PBE0-D3(BJ)//ωB97X-D3(BJ) gives the gas-phase dissociative ionization e⁻ + Mo(EtCp)(CO) → Mo(EtCp)⁺ (rearranged) + CO + 2 e⁻ (remark: not checked against measurements) a 0 K thermochemical threshold energy of 7.99 eV. hybrid DFT (HSE06) gives an O vacancy with added 2 Cl near the interface of amorphous HfO2 on amorphous In2O3 (0.6 Å into the amorphous In2O3 from interface 1) (remark: one site in one model) a total spin magnetization in charge state +2 of 0.00 μ_B. r²SCAN+rVV10 gives one Ar atom in amorphous-phase HfSiO$_4$ (transition state at the bottleneck of one cell, in a ring of 3 Hf, 4 Si and 7 O atoms, centered 1.53 Å from the nearest atom of the unperturbed glass, shortest contact Ar–O 2.58 Å) (remark: a learned potential made the glass) an atoms-in-molecules (AIM) charge on argon of 0.00 e, a maximum atomic displacement of the glass of 1.10 Å and a glass deformation energy E$_{def}$ of 1.48 eV. scalar-relativistic r²SCAN gives an isolated pair of neutral Li and Re atoms (lowest electronic state found) an energy of the next electron configuration found above the lowest at 0.125 Å separation of 0.14 eV, an energy of the next electron configuration found above the lowest at 0.15 Å separation of 0.94 eV, an energy of the next electron configuration found above the lowest at 0.2 Å separation of 0.60 eV, an energy of the next electron configuration found above the lowest at 0.25 Å separation of 0.27 eV, an energy of the next electron configuration found above the lowest at 0.3 Å separation of 0.18 eV and an energy of the next electron configuration found above the lowest at 0.35 Å separation of 0.73 eV.